DFT results

Task: estimate the B3LYP-D4/C-PCM result for the second transition state in the aqueous cleavage of the Si-H bond of Si(OSiH3)2(SiH3)-H (a cluster model of silicon's native oxide) by F⁻ with NH4⁺ (3 further explicit waters, etchant at 1 mol/L, its parts already together, associative path; at this point: Si-N forms, Si-H breaks and H transfer).
Answer: Si–H(leaving group) distance 2.037 angstrom and imag. freq. (abs. value) 1044 cm-1

Task: estimate the B3LYP-D4/C-PCM result for the second transition state in the aqueous cleavage of the Si-H bond of Si(OH)3-H by acid hydrolysis with H3O⁺ (3 further explicit waters, etchant at 1 mol/L, associative path; at this point: H transfer) (remark: a structure keeps a stray imaginary mode).
Answer: Si–H(leaving group) distance 1.469 angstrom and imag. freq. (abs. value) 485 cm-1

Task: estimate the ωB97X-D3(BJ) result for the gas-phase oxidative-addition TS for Pt(CH₂CHCH₂)₂ + SiHCl₃ → PtH(CH₂CHCH₂)₂(SiCl₃) (singlet path).
Answer: breaking Si–H bond length 1.52 angstrom, Mayer bond order for the Si-H bond being cleaved 0.78, Pt-Si distance (forming bond) 2.83 angstrom, Mayer bond order (MBO) of the Pt–Si bond being formed 0.21, Pt-H distance (forming bond) 1.85 angstrom and Mayer bond order (MBO) of the Pt–H bond being formed 0.18